Computed values

Formula & Space group & Method & Result \\
\hline
BaSrZr$_{2}$O$_{6}$ & Amm2, #38 & PBE & calculated smallest direct gap 3.537 eV \\
V2WC3 & I4/mmm & PBE & density 9.257 g/cm³; mean distance to the nearest neighbour 2.061 Å; lattice constant a 3.016 Å; lattice constant c 12.69 Å; mean distance from the V site to its 6 nearest neighbours 2.123 Å \\